Simulation summary

According to HSE06+BSE, orthorhombic AuC2N3 [Cmcm, No. 63] has an E_B of the lowest-lying direct exciton of 0.561 eV and a n(589 nm) with excitonic effects of 2.345.
At the r2SCAN level, tetragonal Cs2AlH5 [P4/mmm, No. 123] shows an average electron effective mass of 0.61 m0.
According to r2SCAN, SrBi2In2O7 [R32] has an average electron effective mass of 1.15 m0.
According to r2SCAN, 8H-ZnS [P63mc] has a lattice parameter a of 3.809 angstrom, a c-axis lattice parameter of 24.91 angstrom, a ρ_calc of 4.134 g cm⁻³ and an average distance from each atom to its closest neighbor of 2.333 angstrom. Measurements on it find a = 3.82, c = 24.96 Å (8H). Measurements on ZnS (α, hexagonal, P63mc) find a density of 3.98 g/cm³.